BiSb3Te6 in Cm by HSE06+D3(BJ) -> average volume per atom 31.5 Å3/atom